First-principles data

Task: estimate the r2SCAN result for the (111) facet of LiCa2Ge3 (Fmmm) (remark: on (111), N next to Ca and Li, H to Ca and Ge).
Answer: barrier to splitting adsorbed NH3 in r2SCAN 0.67 eV and transition-state energy for splitting NH3 in r2SCAN -0.23 eV